First-principles data

Q: What does r²SCAN give for orthorhombic Ti3SnO8 (space group Immm)?
A: The ΔHf is -2.93 eV atom⁻¹.

Q: What does TM give for Ru4CN2O (space group P2/m) (remark: doubtful: it includes the strain energy of another functional's geometry)?
A: The ΔHf is 0.52 eV atom⁻¹.

Task: estimate the r²SCAN+SOC result for TaV3Pt4 (space group I4/mmm).
Answer: ΔHf -0.62 eV atom⁻¹

Q: What does PBEsol+D3(BJ) give for tetragonal ordered CdSn0.5Si0.5Sb2 (space group I-42m) (remark: doubtful: it includes the strain energy of another functional's geometry)?
A: The ΔHf is 0.16 eV atom⁻¹.

Task: estimate the HSE result for Hg2Cd2Se3Te (space group P-4m2).
Answer: ΔHf -0.51 eV atom⁻¹

Task: estimate the r²SCAN result for tetragonal LiIr2Ge2 (space group I4/mmm).
Answer: ΔHf -0.39 eV atom⁻¹

Q: What does r²SCAN give for tetragonal ordered Cd0.25Hg0.5Mg0.25Te (space group I-4)?
A: The ΔHf is -0.50 eV atom⁻¹.

Task: estimate the GGA-PBEsol result for cubic TiIrAgGa (space group F-43m).
Answer: ΔHf -0.37 eV atom⁻¹

Task: estimate the GGA-PBEsol result for Ta2Nb3Mn (space group R-3m).
Answer: ΔHf 0.04 eV atom⁻¹

Task: estimate the PET-MAD-S 1.6 (machine-learned potential) result for trigonal NbRuMo4 (space group P3m1).
Answer: ΔHf -0.04 eV atom⁻¹

Q: What does WC give for MgHg2TeSSe (space group P21) (remark: doubtful: it includes the strain energy of another functional's geometry)?
A: The ΔHf is -0.55 eV atom⁻¹.

Task: estimate the optB86b-vdW result for Sr2CoO2Cl2 (space group I4/mmm) (remark: doubtful: it includes the strain energy of another functional's geometry).
Answer: ΔHf -2.32 eV atom⁻¹

Q: What does mBEEF give for K2PBr5 (space group I4mm)?
A: The ΔHf is -1.19 eV atom⁻¹.

Task: estimate the GGA-PBEsol result for trigonal HfWTiN3 (space group P-3m1).
Answer: ΔHf -1.26 eV atom⁻¹

Q: What does LDA give for trigonal SnMo4S3Se7 (space group P3m1)?
A: The ΔHf is -0.46 eV atom⁻¹.

Q: What does rVV10 give for trigonal PbGe12Si3 (space group P3m1) (remark: doubtful: it includes the strain energy of another functional's geometry)?
A: The ΔHf is 0.11 eV atom⁻¹.